Simulation summary

[HSE06 on r2SCAN geometries] amorphous InGaZnO4 quenched at 270 K/ps, O atom (bonded to 1 In, 1 Ga and 2 Zn; 3.10 Å from the defect) at interstitial H (charge +1; as a hydroxyl; nearest metals Zn at 2.3 Å, In at 2.5 Å, Zn at 2.8 Å, In at 2.9 Å and Zn at 3.1 Å) (remark: such values missed their lab check; a learned potential made the glass): quadrupole coupling C_Q of ¹⁷O = 3.33 MHz